DFT results

| crystal | space group | case | method | remark | result |
|---|---|---|---|---|---|
| Pt7Ni4(100) slab | P-1, No. 2 | film thickness 4.5 Å | PBEsol+DMFT | - | largest lasting moment of a d shell in the paramagnet 0.678 μB; largest instantaneous moment of a d shell 1.071 μB; mass enhancement of the quasiparticles 1.886 |
| LiSr2RuO6 | P21/c | K substituting for Sr, 1 in 8 | r²SCAN+D3(BJ) | - | density of states within about 0.4 eV of the Fermi level 0.352 states/eV per atom; spin polarisation near the Fermi level 56.76 %; net spin moment of the cell 2.878 μB; largest spin moment on one atom 0.454 μB |
| CaLa2ZrO6(10-10) slab | R-3, No. 148 | film thickness 5.2 Å | DFT-r2SCAN | - | surface energy 1.16 J/m² |
| Mg3HfIn4 | C2/m | Cd substituting for Mg (next to 4 Hf and 8 In), 1 in 12 | DFT-PBEsol | - | lattice constant a 6.295 Å; lattice constant b 6.284 Å; lattice constant c 9.277 Å; mean distance from the doped site to its 12 nearest neighbours 3.115 Å; change in volume per atom 0.061 % |
| GaAlAsSb(010) slab | Cm, No. 8 | film thickness 8.0 Å | DFT-HSE06 | - | density of states within about 0.2 eV of the Fermi level 0.410 states/eV per atom |
| Co4Ni | Immm | (001) surface, 18.3 Å film | GAM | - | work function 4.14 eV |
| ZnAs2F12 | P-1 | sheet, 1 layer | HSE06+D3 | - | ionization energy 12.53 eV |
| Sr2RuZnO6 | I4/m, No. 87 | neutral zinc monovacancy (V_Zn), relative to the pure elements, supercell of 40 atoms | DFT-HSE06 | doubtful: it includes the strain energy of another functional's geometry | formation energy 5.57 eV |
| TiSnSe4 | C2/m, No. 12 | isolated sheet, 1 layer thick | TM | - | density of states within about 0.2 eV of the Fermi level 0.217 states/eV per atom |
| BiAlO3 | - | (100) surface slab, film thickness ~8 Å, plane indexed on the ordered lattice, Sc replacing the outermost Bi atoms | HSEsol | - | calculated smallest direct gap 3.939 eV |
| CaScAuTe3 | P21/m | - | PET-MAD-S 1.6 (machine-learned potential) | without LO-TO splitting | highest zone-center phonon 233 cm⁻¹ |
| TiTa2Ru6Al3 | P-3m1 | neutral Ta vacancy, 36-atom cell | DFT-r2SCAN | - | density of states within about 0.4 eV of the Fermi level 0.615 states/eV per atom |
| Zr2NbAu | P4/mmm | (110) surface, 7.3 Å film | DFT-r2SCAN | - | mean distance to the nearest neighbour 2.883 Å; distance between the film's outermost nuclei 4.821 Å; shortest distance between two atoms 2.824 Å |
| BaHfWN4 | P21/m | Se substituting for N (site 1 of 3), 1 in 16 | TASK | - | net spin moment of the cell 0.998 μB; largest spin moment on one atom 0.514 μB |
| CoNi2Cu2 | P-3m1, No. 164 | palladium substituting for cobalt (Pd_Co), site fraction 1/7 | PET-OMat-S (machine-learned potential) | - | substitution energy 0.18 eV |
| Pt5Ni4Cu(110) slab | P4/mmm, No. 123 | film thickness 3.8 Å | MACE-MPA-0 (machine-learned potential) | - | surface energy 1.88 J/m² |